Simulation summary

* CsKBaMnBr6 (space group P3m1): HSE06 hybrid DFT calculated density 3.314 g/cc, mean NN distance 2.921 Å, a-axis length 7.906 Å, cell parameter along the c axis 7.808 Å, average nearest-neighbor distance around Cs (CN = 9) 3.869 Å, average nearest-neighbor distance around K (CN = 9) 3.805 Å